Cl6GaTl (P-1, triclinic)
functional: r2SCAN+rVV10
shear modulus: 11 GPa
Young's modulus: 28 GPa